First-principles data

Task: estimate the HISS result for the N-decorated V_O near the interface between amorphous Al2O3 and the (-201) face of β-Ga2O3 (1.1 Å from interface 1 on the β-Ga2O3 side) (remark: one site in one model; the same calculation in HSE06 missed its lab check).
Answer: E(+1/0) − EV(β-Ga2O3) 2.17 eV and E(0/-1) − EV(β-Ga2O3) 3.73 eV